Simulation summary

r2SCAN on r2SCAN+rVV10 geometries gives a surface Zr atom (bonded to 6 O, and to O of the adsorbate; 1.8 Å below the adsorbate-free surface's top heavy atom) beside reacted acetylacetone (enol) (split into C5H7O2 (on Zr) and H (on O)) on monoclinic ZrO2(-111) hydroxylated to 4.5 bridged OH groups/nm² (coverage 0.75 per nm²) (remark: other products may be lower) a Bader charge on Zr in the ground state of 2.65 e and a Bader charge on Zr in the core-hole state, including the charge of the hole of 2.69 e.
r2SCAN gives a complex of a N substitutional on O and a F substitutional on O in ZrHfO4 (No. 7) (polar orthorhombic phase, Hf and Zr in alternate (001) planes, charge -2, on the O site with 2 Zr at 2.04 to 2.16 Å and 1 Hf at 2.13 Å and the O site with 2 Hf at 2.12 to 2.24 Å and 2 Zr at 2.15 to 2.26 Å) a Bader charge of one Zr atom 3.0 Å from the defect center of 2.65 e, a Bader charge of one Zr atom 3.2 Å from the defect center of 2.23 e, a Bader charge of one O atom 3.2 Å from the defect center of -1.34 e, a Bader charge of one Hf atom 3.2 Å from the defect center of 2.60 e, a Bader charge of one O atom 3.7 Å from the defect center of -1.35 e and an avg. Bader charge (2 O sites, 4.0 Å from defect center) of -1.35 e.